{"compound": "ferroelectric o-phase (Pca21) Hf0.5Zr0.5O2 (111) layer between two grounded Ru (0001) contacts", "system": "6 cation planes thick, ordered alloy, hcp Ru strained to fit the film, abrupt single-domain model, polarization counted from cubic fluorite, with Zr in place of all the outermost cations at its top interface, polarized toward the top interface, at the interface that the polarization points away from", "method": "r2SCAN+rVV10", "remark": "not checked against measurements", "2D density of Hf(film)···Ru(electrode) close contacts [per nm²]": 15.5, "closest Hf(film)···Ru(electrode) contact [angstrom]": 3.00, "average contact length d_avg from hafnium in the film to ruthenium in the electrode [angstrom]": 3.43}